GGA-PBEsol predicts that Ga2AlF9 in P-3m1, #164 has a density of 3.621 g/cm³, a mean distance to the nearest neighbour of 1.841 Å, a lattice constant a of 5.262 Å, a lattice constant c of 6.453 Å, a mean distance from Al to its 6 nearest neighbours of 1.810 Å and a mean distance from Ga to its 6 nearest neighbours of 1.887 Å. GGA-PBE gives ordered Al0.5In0.5P0.5Sb0.5 in Cm, #8 a density of 4.373 g/cm³, a mean distance to the nearest neighbour of 2.528 Å, a lattice constant a of 14.30 Å, a lattice constant b of 4.281 Å, a lattice constant c of 7.420 Å and a β of the conventional cell of 100.0 °.